crystal, space group, system, observed, method, remark, result
LuSb2O4Cl, "P4/mmm, no. 123", "(100) biaxial strain, ε = +1.6%", -, HSE06, -, calculated band gap 1.81 eV
Ag2Au2Br3Cl5, P1, -, -, rVV10, -, volume 25.8 Å³/atom
CuBiO2, "P6_3/mmc, no. 194", -, -, PET-OMat-S+D3(BJ) (machine-learned potential), without LO-TO splitting, highest zone-center phonon 674 cm-1
KSrRhH6, F-43m, -, -, HSE06, -, calculated smallest direct gap 4.505 eV
PtHfSr2O6, "C2/m, no. 12", -, -, MS0, -, volume 12.9 Å³/atom
GaSc5N6, "P2/m, no. 10", -, -, HSE06, -, volume 11.0 Å³/atom
Na2TlInI4, P2/m, -, -, r2SCAN, -, lattice constant a 8.164 Å; lattice constant b 4.716 Å; lattice constant c 8.454 Å; density 4.704 g/cm³; mean distance to the nearest neighbour 3.319 Å; β of the conventional cell 108.8 °
CoMo2B2, "Immm, no. 71", -, -, PBEsol, -, resistivity at 300 K 19.1 μΩ cm
Sc2SrO4, "Ama2, no. 40", -, -, PBEsol, -, calculated smallest direct gap 3.697 eV
IrRuLa4, "Cmmm, no. 65", -, -, PBEsol, without LO-TO splitting, highest zone-center phonon 169 cm-1
zinc-blende ZnS, "F-43m, no. 216", "(110) in-plane biaxial strain of +1.6%, no out-of-plane cell relaxation", "unstrained ZnS (β, F-43m): band gap 3.6 eV (0 K)", QSGW, -, calculated band gap 3.96 eV
Sn2MgBeP4, "I-42m, no. 121", same cell size and shape as BeMgSn2As4, -, r2SCAN, -, mean distance to the nearest neighbour 2.411 Å; mean distance from the P site to its first shell of neighbours 2.292 Å
CuNiTe, "F-43m, no. 216", "(001) in-plane biaxial strain of -3%, no out-of-plane cell relaxation", -, HSE06, -, lowest optical phonon at the zone centre (negative if imaginary) 131.9 cm⁻¹
ZnAu2LaSi, "I-4m2, no. 119", -, -, r²SCAN+SOC, -, volume 20.2 Å³/atom
TiSi3C4, P-4m2, at 8 GPa, -, PET-OMat-S (machine-learned potential), -, volume 10.8 Å³/atom
In3Rh2Ru, "P4/mmm, no. 123", -, -, HSE06, -, density of states within about 0.4 eV of the Fermi level 0.236 states/eV per atom; highest zone-centre vibration of the computed cell 227.7 cm⁻¹
Ga12Ru3Fe, "Amm2, no. 38", "(001) biaxial strain, ε = +3.6%", -, PBEsol, -, "energy relative to the unstrained cell 29.57 meV/atom; mean in-plane stress, positive in tension 7.366 GPa"
Nb8AsP7, "Cmm2, no. 35", -, -, MACE-MPA-0 (machine-learned potential), without LO-TO splitting, highest zone-center phonon 289 cm-1
Au2Br3Cl, "Pm, no. 6", 4 GPa, -, r²SCAN+D3(BJ), without LO-TO splitting, highest zone-center phonon 244 cm-1
GaScY, "P4/nmm, no. 129", -, -, HSE06, -, elastic constant C33 144.6 GPa; elastic constant C44 46.11 GPa; Poisson's ratio (Hill average) 0.242; longitudinal speed of sound in a polycrystal 5.096 km/s; transverse speed of sound in a polycrystal 2.972 km/s; elastic Debye temperature 339.0 K
ZnAuZr, "P6_3/mmc, no. 194", -, -, HSEsol, -, volume 17.1 Å³/atom
scheelite-type MoCaO4, "I4_1/a, no. 88", -, "static permittivity 9.5 (scheelite, ceramic, microwave, 2% Mo excess, sintered at 1000 C)", r2SCAN, -, static dielectric constant 10.9
HgCu2GeSe2Te2, "Fmm2, no. 42", "(010) in-plane biaxial strain of +1.6%, no out-of-plane cell relaxation", -, vdW-DF3-opt2, -, density of states within about 0.2 eV of the Fermi level 0.130 states/eV per atom
Ni2Rh4Ti2B, "I4/mmm, no. 139", -, -, r2SCAN, -, lattice constant a 5.547 Å; lattice constant c 7.374 Å; density 9.302 g/cm³; mean distance to the nearest neighbour 2.136 Å